Calculated properties

RaSr2Y6O12 (No. 174) by r2SCAN meta-GGA → mean electron effective mass 0.60 m_e
Bi2AmO4At (No. 123) by r2SCAN meta-GGA → volume 19.6 Å³/atom
NaAg2F3 (Pmmn) by r2SCAN meta-GGA → mean electron effective mass 0.52 m_e
K2Co3(P2O7)2·2H2O (No. 14) by r2SCAN+U → mean Bader basin volume (K) 20.1 Å³, mean Bader basin volume (Co) 9.3 Å³, mean Bader basin volume (H) 1.7 Å³, mean Bader basin volume (P) 2.8 Å³, mean Bader basin volume (O) 15.5 Å³
NbPdPt (Imm2) by r2SCAN meta-GGA → permittivity at 633 nm (ε1) 5.4, permittivity at 633 nm (ε2) 23
Li2Mn5(PO4)4 (No. 2) by r2SCAN+U → calculated least direct gap 3.87 eV
BaCa2Pt (No. 63) by r2SCAN meta-GGA → volume 35.4 Å³/atom
La6AlSe5 (No. 12) by r2SCAN+rVV10 → wavelength (dip in reflectance) 420 nm, reflectance (dip in reflectance) 17 %
Tl3Np3PuSe8 (No. 166) by r2SCAN+rVV10 → volume 31.3 Å³/atom
RbK2MnS4 (I-42m) by r2SCAN+rVV10 → net magnetic moment 0.00 μB/atom
BaPd3Sn2 (No. 191) by r2SCAN meta-GGA → field gradient Vzz (Ba) 13.9 ×10²¹ V/m², field gradient's asymmetry (Ba) 0.00, quadrupole coupling size (Ba) 79.3 MHz, highest NQR line (Ba) 39.7 MHz, field gradient Vzz (Pd) 3.32 ×10²¹ V/m², field gradient's asymmetry (Pd) 0.21
BaCaMg2In4 (R-3m) by r2SCAN meta-GGA → reflectance (450 nm) 64 %, reflectance (550 nm) 69 %, reflectance (633 nm) 65 %, reflectance (650 nm) 64 %
RaCrN2 (No. 64) by r2SCAN meta-GGA → states at the Fermi level per eV per atom of its element (Ra 6d) 0.053, states at the Fermi level per eV per atom of its element (Cr 3d) 0.43, states at the Fermi level per eV per atom of its element (N 2p) 0.070
Na3Th2NpN6 (No. 12) by r2SCAN meta-GGA → formation energy -1.12 eV/atom
ScNb2Fe9 (No. 166) by r2SCAN meta-GGA → magnetisation 1.30 T, spin polarisation at Fermi level 14 %
Ni12GaSb3 (P4/mmm) by r2SCAN meta-GGA → mean Bader basin volume (Ni) 11.3 Å³, mean Bader basin volume (Ga) 11.4 Å³, mean Bader basin volume (Sb) 16.0 Å³
C19H24Cl2N2O9 (No. 1) by r2SCAN+rVV10 → volume 9.3 Å³/atom
Hg3MnO2F6 (No. 164) by r2SCAN+U+rVV10 → electron mass (in the ab plane) 0.78 m_e, electron mass (along c) 1.6 m_e
V3CrMn (Cmcm) by r2SCAN meta-GGA → states at the Fermi level 0.61 per eV per atom
Ac2Au4ZnSi3 (No. 115) by r2SCAN meta-GGA → states at the Fermi level 0.37 per eV per atom
RbBrF6 (rubidium hexafluorobromate) (No. 166) by r2SCAN meta-GGA → electron density of states mass 21 m_e, effective density of conduction states at 300 K 2.4e+21 per cm³, distance to the next conduction band 0.00 eV, hole mass 6.2 m_e, hole density of states mass 9.7 m_e, effective density of valence states at 300 K 7.6e+20 per cm³
LiNiUSe3 (No. 11) by r2SCAN meta-GGA → magnetisation 0.098 T, spin polarisation at Fermi level 69 %
CsTlSnO3 (No. 15) by r2SCAN shifted to the HSE06 gap → refractive index at long wavelengths 1.97, electronic permittivity 3.89, refractive index at 589 nm 2.06, birefringence at long wavelengths 0.148, birefringence at 589 nm 0.185, Abbe number 15
FrNa2Bi (No. 59) by r2SCAN+rVV10 → hole mass (along a) 0.32 m_e, hole mass (along b) 1.8 m_e, hole mass (along c) 11 m_e
MnCu4Sn (No. 216) by r2SCAN meta-GGA → volume 13.8 Å³/atom
CdBeSe2 (No. 26) by r2SCAN meta-GGA → distance to the next valence band 0.28 eV
TmOCl (R-3m) by r2SCAN+rVV10 shifted to the HSE06 gap → refractive index at long wavelengths 1.85, electronic permittivity 3.42, refractive index at 589 nm 1.87, birefringence at long wavelengths 0.022, birefringence at 589 nm 0.023, Abbe number 51
La3Cu2B2N3 (I4/mmm) by r2SCAN meta-GGA → volume 14.6 Å³/atom
La2PdAu4Ga3 (P-4m2) by r2SCAN meta-GGA → electrons per atom (filled shells, Au 5d) 9.5, band centre from the Fermi level (filled shells, Au 5d) -5.10 eV, electrons per atom (filled shells, Ga 4s) 1.3, band centre from the Fermi level (filled shells, Ga 4s) -6.59 eV, electrons per atom (filled shells, Ga 4p) 2.4, band centre from the Fermi level (filled shells, Ga 4p) -3.05 eV
CuPdS2 (No. 53) by r2SCAN meta-GGA → interband ε2 (3 eV) 9.6, interband ε2 (5 eV) 6.5
La2Ni3PdSb4 (No. 115) by r2SCAN meta-GGA → states at Fermi level with spin-orbit coupling 0.39 per eV per atom
Ba4Hg3Tl (No. 139) by r2SCAN meta-GGA → colour CIELAB (L*) 84, colour CIELAB (a*) 0.00, colour CIELAB (b*) -1, colour CIELAB (C*) 1